When the (11-21) surface of Ca3CrS5 (P63/mcm) is calculated with r2SCAN (remark: perhaps lowered by a distortion), the surface energy is 0.65 J/m^2.
When the (310) surface of Co7Al3 (C2/m) is calculated with r2SCAN, the surface energy is 2.46 J/m^2.
When the ω-tungsten diboride(10-12) surface is calculated with r2SCAN, the surface energy is 2.44 J/m^2.
We ran r2SCAN on the (100) surface of Ta3O7F (Cmm2) and found that its surface energy is 0.69 J/m^2.
We ran PBEsol on the Ta4Ba3O12(411) surface (Im-3m, No. 229) and found that its surface energy is 1.24 J/m^2.
When the (0001) surface of CsNdO2 (P63/mmc) is calculated with r2SCAN, the surface energy is 0.37 J/m^2.
We ran r2SCAN on the (001) surface of CsCd4As3 (P4/mmm) and found that its surface energy is 0.23 J/m^2.
When the Y2CaSe2S2(111) surface (P2/m, No. 10) is calculated with r2SCAN+rVV10, the surface energy is 0.58 J/m^2.
We ran r2SCAN on the lanthanum sulfide(101) surface (Pnma, No. 62) and found that its surface energy is 0.66 J/m^2.
We ran r2SCAN+rVV10 on the (10-1) surface of YIn3S6 (P21/m) and found that its surface energy is 0.37 J/m^2.
We ran PBEsol on the NbSr2O4(101) surface (I4/mmm, No. 139) and found that its surface energy is 0.86 J/m^2.
We ran r2SCAN on the Cr3Mg2YS8(11-23) surface (R-3m, No. 166) (remark: may be polar) and found that its surface energy is 0.79 J/m^2.
We ran r2SCAN+rVV10 on the o-zirconium(IV) nitride(201) surface (remark: may be polar) and found that its surface energy is 2.17 J/m^2.
When the (111) surface of PbCu2O2 (C2/c) is calculated with r2SCAN, the surface energy is 0.48 J/m^2.
We ran r2SCAN on the ZrPbO4(010) surface (P2/c, No. 13) and found that its surface energy is 1.00 J/m^2.
When the Hg3MgLi4(103) surface (Immm, No. 71) is calculated with r2SCAN, the surface energy is 0.68 J/m^2.
We ran r2SCAN on the InCd6Sr2(0001) surface (P-3m1, No. 164) and found that its surface energy is 0.66 J/m^2.
When the SnMg2GeP4(102) surface (I-4, No. 82) is calculated with r2SCAN+rVV10, the surface energy is 0.95 J/m^2.
We ran r2SCAN on the In2Pd8As(113) surface (P4/mmm, No. 123) and found that its surface energy is 1.25 J/m^2.
When the AlCo2(01-12) surface (P-3m1, No. 164) is calculated with r2SCAN, the surface energy is 2.22 J/m^2.
We ran r2SCAN on the NiLa2N3(110) surface (Immm, No. 71) and found that its surface energy is 1.01 J/m^2.
When the Al3Zr2(111) surface (Fdd2, No. 43) is calculated with r2SCAN, the surface energy is 1.94 J/m^2.
When the TiGe2O6(110) surface (C2/c, No. 15) is calculated with r2SCAN, the surface energy is 0.64 J/m^2.
When the Pd5Se4(100) surface (I4/m, No. 87) is calculated with r2SCAN, the surface energy is 0.44 J/m^2.